| crystal | space group | theory | total magnetic moment per atom [μB/atom] |
|---|---|---|---|
| tetragonal yttrium iron silicide YFe₂Si₂ | I4/mmm, tetragonal | DFT (r2SCAN) | 1.00 |
| NiMnCl6 | R-3 | r2SCAN+U+rVV10 | 0.62 |